Simulation summary

Crystal & System & Functional & Remark & Result \\
\hline
InBi/GaN(0001) Schottky contact & - & r²SCAN with HSE06 band edges & this method failed its lab check & Schottky barrier height for electrons 0.76 eV; Schottky barrier height for holes 2.40 eV \\
F as an interstitial at the interface of TiSi(101) on Si(001) & 1.69×10¹⁴ per cm² & HSE06 & another sort of site lies lower; an idealized interface; the same calculation in r2SCAN failed its lab check & energy change on moving from the main interface site to an interstitial site in the bulk of silicon 1.36 eV; relative energy of the interface interstitial (main interface site as zero) 0.00 eV; ΔE (main interface site → interstitial site in bulk TiSi) 2.12 eV \\
TiAl(001) (P4/mmm) deposited on CaCd2As2(10-11) (P-3m1) & - & r²SCAN+rVV10 & - & shortest interatomic distance across the interface 2.54 Å; interface dipole Δ 1.23 eV \\
YH2(111) (Fm-3m) deposited on Al2O3(0001) (R-3c) & - & r²SCAN+rVV10 with HSE06 band edges & this method failed a lab check: a barrier's change between two metals on one substrate & Schottky barrier height for electrons 3.82 eV; Schottky barrier height for holes 4.38 eV \\
Pnma Co2Si(001) on P63/m Ca5P3O12F(10-11) & - & r²SCAN+rVV10 with HSE06 band edges & this method failed a lab check: a barrier's change between two metals on one substrate & Schottky barrier height for electrons 3.52 eV; Schottky barrier height for holes 4.03 eV \\
β-Al0.25In0.25Ga1.5O3/β-Al0.75Ga1.25O3 on β-Ga2O3(010) & - & a dielectric-dependent hybrid with spin–orbit coupling & this method failed a lab check: barrier for holes & valence-band offset (β-Al0.25In0.25Ga1.5O3 minus β-Al0.75Ga1.25O3) 0.008 eV \\
Hf3Ag on amorphous Al2O3 & - & r²SCAN with HSE06 band edges & a learned potential made the glass; doubtful & Schottky barrier height for holes 4.722 eV \\
CoSi2(111) (Fm-3m) deposited on Cu3NbSe4(110) (P-43m) & - & r²SCAN+rVV10 & - & shortest interatomic distance across the interface 2.30 Å; interface dipole Δ 1.18 eV \\
RhSi/AlGaN2(10-10) Schottky contact & - & r²SCAN with HSE06 band edges & this method failed its lab check & Schottky barrier height for electrons 1.86 eV; Schottky barrier height for holes 2.32 eV \\
substitutional Ga on the Si site at the Y3Si5(0001)/Si(111) interface & 1.3×10¹⁴ cm⁻² & HSE06 & a nearly equal site gives another shift; an idealized interface; the same calculation in r2SCAN failed its lab check & Schottky barrier height change for electrons relative to the clean interface 0.27 eV \\
Pnma MoO3(100) on P-4m2 InGaP2(100) [zincblende (110)] & - & r²SCAN+rVV10 & - & work per unit area to separate the interface into two free surfaces 0.44 J/m^2; shortest interatomic distance across the interface 2.29 Å; interface dipole Δ 1.17 eV \\
R3m InSe(0001) on P63/mmc Sc2O2S(0001) & - & r²SCAN+rVV10 with HSE06 band edges & - & valence-band offset (InSe minus Sc2O2S) 0.22 eV; conduction-band offset (InSe minus Sc2O2S) -1.89 eV \\
Fm-3m ScSe(100) on P-1 HfZrO4(101) [baddeleyite (-101)] & - & r²SCAN+rVV10 & this method failed a lab check: work of separation & work per unit area to separate the interface into two free surfaces 0.99 J/m^2 \\
CuAlSe2(110) (I-42d) on a CuInS2(110) (I-42d) substrate, lattice match 2 & - & r²SCAN+rVV10 & - & valence-band offset (CuAlSe2 minus CuInS2) 0.02 eV \\
P6/mmm FeSn(0001) on F-43m InSb(111)A & - & r²SCAN+rVV10 with HSE06 band edges & this method failed a lab check: a barrier's change between two metals on one substrate & Schottky barrier height for electrons -0.14 eV; Schottky barrier height for holes 0.23 eV \\
RhSn/c-BN(001) Schottky contact & - & r²SCAN with HSE06 band edges & this method failed its lab check & Schottky barrier height for electrons 4.12 eV; Schottky barrier height for holes 1.67 eV \\
a-Al2O3/Mo3Ga interface & - & r²SCAN & a learned potential made the glass & Φ_m of the separated electrode 4.195 eV; work of separation W_sep without relaxation 1.207 J/m^2 \\
PtTe2/HfSe2 van der Waals heterostructure & - & r²SCAN+rVV10 & unreliable, as it has next to no gap & binding energy between the layers 14.45 meV/Å²; van der Waals gap 3.566 Å; interface dipole Δ -0.15 eV \\
a-B2O3 on top of 4H-SiC & - & r²SCAN with hybrid band edges & a learned potential made the glass & valence band discontinuity (hole barrier) 3.609 eV \\
Fm-3m ScAs(100) on Fd-3m Fe3O4(100) & - & r²SCAN+rVV10 & - & work per unit area to separate the interface into two free surfaces 0.97 J/m^2; shortest interatomic distance across the interface 2.63 Å; Φ(ScAs) − Φ(Fe3O4) 0.42 eV \\
La-ended La2SiO5(010) (X1 oxyorthosilicate structure) covered by Pd(111) & - & r²SCAN+rVV10 with HSE06 band edges & - & Schottky barrier height for electrons 3.20 eV \\
P-3m1 TiS2(0001) on Fd-3m ZnAl2S4(111) & - & r²SCAN+rVV10 with HSE06 band edges & - & valence-band offset (TiS2 minus ZnAl2S4) 0.04 eV; conduction-band offset (TiS2 minus ZnAl2S4) -2.76 eV \\
AuCu3/4H-SiC(000-1) Schottky contact & - & r²SCAN with HSE06 band edges & this method failed its lab check & Schottky barrier height for electrons 1.39 eV; Schottky barrier height for holes 1.75 eV \\
YNbO4(010) (C2/c) deposited on TiS2(0001) (P-3m1) & - & r²SCAN+rVV10 & - & work per unit area to separate the interface into two free surfaces 0.26 J/m^2; shortest interatomic distance across the interface 2.89 Å; interface dipole Δ -0.04 eV \\
P4/mmm NbRu(101) on P42/mnm MgSb2O6(100) & - & r²SCAN+rVV10 & - & shortest interatomic distance across the interface 2.11 Å; interface dipole Δ -1.55 eV \\
Sm/4H-SiC(0001) Schottky contact & - & r²SCAN with HSE06 band edges & this method failed its lab check; 4f levels left out & Schottky barrier height for electrons 1.43 eV; Schottky barrier height for holes 1.71 eV \\
interface of In0.1875Al0.0625Ga0.75As with Al0.8125In0.1875As (substrate: GaAs0.8125Sb0.1875(001)) & - & HSE06 with spin–orbit coupling & - & conduction-band offset (Al0.8125In0.1875As minus In0.1875Al0.0625Ga0.75As) 0.491 eV; valence-band offset (In0.1875Al0.0625Ga0.75As minus Al0.8125In0.1875As) 0.426 eV; theoretical bandgap of In0.1875Al0.0625Ga0.75As 1.054 eV; theoretical bandgap of Al0.8125In0.1875As 1.971 eV \\
NiB/β-Ga2O3(010) Schottky contact & - & r²SCAN with HSE06 band edges & this method failed its lab check & Schottky barrier height for electrons 0.35 eV; Schottky barrier height for holes 3.84 eV \\
α-FeSi2/Si(001) Schottky contact, with interfacial Be & - & r²SCAN & - & interfacial energy γ 1.16 J/m^2 \\
Y3Si5/6H-SiC(0001) Schottky contact & - & r²SCAN & - & interfacial energy γ 1.85 J/m^2 \\
TiN(100) (Fm-3m) deposited on PdS(001) (P42/m) & - & r²SCAN+rVV10 & this method failed a lab check: work of separation & work per unit area to separate the interface into two free surfaces 1.45 J/m^2 \\
Cu2ZnGeSe4(101) (I-42m) on an Ag2BaSnSe4(001) (I222) substrate & - & r²SCAN+rVV10 with HSE06 band edges & - & valence-band offset (Cu2ZnGeSe4 minus Ag2BaSnSe4) -0.62 eV; conduction-band offset (Cu2ZnGeSe4 minus Ag2BaSnSe4) -0.70 eV \\